- Ar + Sb system (two neutral atoms in free space), collision: head-on, energy: CM frame, electronic state: lowest found: scalar-relativistic PBE0 (remark: not checked against measurements) turning-point distance for a collision energy of 1000 eV 0.595 Å, turning-point distance for a collision energy of 3000 eV 0.4011 Å